Computed values

When a missing lanthanum atom in La4Si2O7S3 (space group I4_1/amd) (Wyckoff site 16h, x = 0, y = 0.01, z = 0.34) is calculated with r2SCAN with HSE06 band edges, the 0–0 transition energy for electron capture starting from charge state -2 is 2.51 eV, the lattice reorganization energy λ (e⁻ capture, initial q = -2) is 0.73 eV, the avg. phonon energy (e⁻ capture at q = -2) is 50 meV, the Huang–Rhys factor S (lower bound, electron capture, q = -2) is 14.7, the classical electron capture barrier for charge state -2 is 1.07 eV and the Eem (radiative e⁻ capture, initial charge -2) is 1.77 eV.